Calculated properties

r2SCAN ΔSCF on r2SCAN+rVV10 geometries gives a Ti atom (in Cl2Ti; bonded to 2 Cl, and to 2 O and Mo of the surface) of reacted TiCl4 (split into Cl2Ti (on Mo and O) and 2 × Cl (on Mo)) on Mo(110), with half a layer of O in threefold hollows (2×1) (coverage 0.89 per nm²) (remark: its lab check passed, but had no case like this; its calibration, in a metal, may not carry over; other products may be lower; less sure for a transition metal in a compound) a Ti 2p3/2 core-level binding energy (CLBE, Fermi-level reference, aligned to one measured peak) of 455.59 eV.
ωB97M-V//ωB97X-D3(BJ) predicts that the gas-phase dissociation NEt⁻ → H2CN⁻ + CH3 (parent molecule: ethylnitrene) (remark: not checked against measurements) has an E$_{diss}$ at 0 K of 0.69 eV.
PBE0-D3(BJ)//ωB97X-D3(BJ) predicts that Br⁻ formation from gaseous SiH$_2$ClBr by electron-induced ion-pair dissociation, leaving SiH$_2$Cl⁺ (remark: not checked against measurements) has a thermochemical threshold at 0 K of 8.63 eV.
r2SCAN on r2SCAN+rVV10 geometries predicts that a (11$\bar{2}$0) slab in vacuum with 10 cation layers cleaved from bulk wurtzite AlN (space group P6_3mc) (adsorbate density 3 H$_2$O/27 Å² on each face) (remark: not checked against measurements) has a formation energy from bulk wurtzite (P63mc) and free H$_2$O molecules at 0 K of -408.2 meV per cation.